{"formula": "NbW2Mo(010) surface", "sg": "Immm", "case": "slab thickness = 4.5 Å", "xc": "HISS", "electron work function [eV]": 4.57}
{"formula": "Ti5AlSb2", "sg": "I4/mcm", "case": "(101) surface, 4.6 Å film", "xc": "GGA-PBEsol", "electron work function [eV]": 4.01}